First-principles data

hybrid DFT (HSE06) run on regular C-C bond plus S near the SiO2-on-4H-SiC interface, polar faces, model 4, interface 1 (SiO2 on the silicon face, (0001), of 4H-SiC), 1.1 Å into the 4H-SiC (remark: one site in one model; the defect moves or rebonds away from this site; this method missed its lab check) finished: isotropic S-33 hyperfine coupling constant of the atom with the largest spin density, charge state +1 = 29.3 MHz